Calculated properties

Nb₅Ga [Cmmm] by anisotropic Eliashberg theory in r2SCAN -> superconducting temperature by anisotropic Eliashberg theory in r2SCAN, with any correction for spin-orbit coupling 6.5 K
Y₃Se₂S₂ [C2/m] by anisotropic Eliashberg theory in r2SCAN -> superconducting temperature by anisotropic Eliashberg theory in r2SCAN, with any correction for spin-orbit coupling 0.0 K